At the LDA level, the (101̄0) Li₄BaBi₂ surface in R3̄m, rhombohedral (film thickness 4.2 Å) (remark: doubtful: it includes the strain energy of another functional's geometry) shows a surface energy of 0.65 J/m². According to rMS-RPBEl, the (101) Ti₃Pd₂ surface in P4/mmm, tetragonal (film thickness 11.2 Å) has a density of states within about 0.2 eV of the Fermi level of 1.005 states/eV per atom, a spin polarisation near the Fermi level of 16.20 % and a largest spin moment on one atom of 1.290 μB.